First-principles data

Task: estimate the r2SCAN result for Y3CoGe7 (space group Amm2, no. 38).
Answer: nearest neighbours (Co–Ge) 2.26 Å, nearest neighbours (Ge–Ge) 2.58 Å and nearest neighbours (Y–Ge) 2.90 Å

Q: What does r2SCAN give for MgZrZn3 (space group Cmcm, no. 63)?
A: The mean Bader basin volume (Mg) is 7.3 Å³, the mean Bader basin volume (Zr) is 15.8 Å³ and the mean Bader basin volume (Zn) is 21.2 Å³.